Computed values

Task: estimate the OFR2 result for AlSe2 (P-3m1, #164) (remark: doubtful: it includes the strain energy of another functional's geometry).
Answer: formation energy per atom -0.6 eV/atom

Q: What does rVV10 give for C7H6P2 (P21, #4)?
A: The formation energy per atom is 0.0 eV/atom.

Q: What does SevenNet-l3i5 (machine-learned potential) give for Nb2Mo5 (I4/mmm, #139)?
A: The formation energy per atom is -0.1 eV/atom.

Q: What does DFT-r2SCAN give for ScRu2P2 (I4/mmm, #139)?
A: The formation energy per atom is -1.0 eV/atom.

Q: What does DFT-r2SCAN give for Ga3Al2P4Sb (Cm, #8)?
A: The formation energy per atom is -0.5 eV/atom.

Task: estimate the DFT-PBEsol result for Mg4CuPdGe2 (P-6m2, #187).
Answer: formation energy per atom -0.3 eV/atom

Q: What does TM give for ZrTi5Ga2O2 (Amm2, #38) (remark: doubtful: it includes the strain energy of another functional's geometry)?
A: The formation energy per atom is -1.4 eV/atom.

Task: estimate the r²SCAN-L result for Ta3Cr3Ge2 (R32, #155) (remark: doubtful: it includes the strain energy of another functional's geometry).
Answer: formation energy per atom -0.1 eV/atom

Task: estimate the PET-OMAD-S (machine-learned potential) result for HgCdTe2 (P63mc).
Answer: formation energy per atom -0.3 eV/atom

Q: What does PET-OMat-S (machine-learned potential) give for Rh4Co6NiRu (P-1)?
A: The formation energy per atom is 0.1 eV/atom.

Q: What does DFT-PBEsol give for Y3TaO7 (Cmcm, #63)?
A: The formation energy per atom is -3.5 eV/atom.

Task: estimate the MACE-MPA-0 (machine-learned potential) result for TiAg3 (Fm-3m, #225).
Answer: formation energy per atom 0.1 eV/atom

Task: estimate the PET-OMAD-S (machine-learned potential) result for Ti4PbN2 (Cmcm).
Answer: formation energy per atom -1.2 eV/atom

Q: What does HSE06+D3(BJ) give for NbMo3Se5Te3 (P3m1) (remark: doubtful: it includes the strain energy of another functional's geometry)?
A: The formation energy per atom is -0.6 eV/atom.

Task: estimate the PET-OMat-S (machine-learned potential) result for Ti2SiPTe2 (P-4m2) (remark: doubtful: it includes the strain energy of another functional's geometry).
Answer: formation energy per atom -0.7 eV/atom

Task: estimate the PET-OMat-S (machine-learned potential) result for CaZrN2 (P4/nmm).
Answer: formation energy per atom -1.4 eV/atom

Q: What does DFT-PBEsol give for Mn2MoN (R-3m, #166) (remark: not the ground state)?
A: The formation energy per atom is -0.2 eV/atom.

Q: What does DFT-PBEsol give for Sr4Bi2S (I4/mmm, #139)?
A: The formation energy per atom is -1.2 eV/atom.

Q: What does MS-B86bl give for ErPdSb (F-43m, #216)?
A: The formation energy per atom is -1.2 eV/atom.

Task: estimate the DFT-HSE06 result for BaMgSbH (P4/nmm, #129).
Answer: formation energy per atom -0.8 eV/atom

Task: estimate the vdW-DF result for PbZrO3 (Amm2, #38).
Answer: formation energy per atom -2.7 eV/atom

Q: What does DFT-PBEsol give for Cr2Ru3Rh3Cd4 (Pmmm)?
A: The formation energy per atom is 0.1 eV/atom.

Q: What does DFT-HSE06 give for ZrW4Se10 (P-3m1, #164) (remark: doubtful: it includes the strain energy of another functional's geometry)?
A: The formation energy per atom is -0.5 eV/atom.

Task: estimate the MACE-MPA-0 (machine-learned potential) result for Ta2Ni2GeSi (Pmc21, #26).
Answer: formation energy per atom -0.6 eV/atom

Q: What does r²SCAN+D4 give for C7H3F2As (P21/m, #11)?
A: The formation energy per atom is -0.1 eV/atom.

Q: What does DFT-HSE06 give for Mg2GeO4 (Cmc21, #36)?
A: The formation energy per atom is -2.4 eV/atom.

Q: What does DFT-PBEsol give for CaZn2As2 (P4/nmm, #129)?
A: The formation energy per atom is -0.4 eV/atom.

Q: What does MACE-MPA-0 (machine-learned potential) give for Sr2RuSe4 (I4/mmm, #139)?
A: The formation energy per atom is -1.0 eV/atom.

Q: What does DFT-r2SCAN give for Cu2O (P42/mnm, #136)?
A: The formation energy per atom is -0.3 eV/atom.
As measured, Cu2O (cuprite, Pn-3m) has a formation enthalpy of -168.6 kJ/mol (298 K).

Task: estimate the BEEF-vdW result for K2SnHfSe4 (Imma, #74) (remark: doubtful: it includes the strain energy of another functional's geometry).
Answer: formation energy per atom -1.1 eV/atom

Task: estimate the MS2 result for Al4C2SSe (I-4, #82).
Answer: formation energy per atom -0.6 eV/atom

Task: estimate the DFT-r2SCAN result for BaMg2La (Fm-3m, #225).
Answer: formation energy per atom 0.0 eV/atom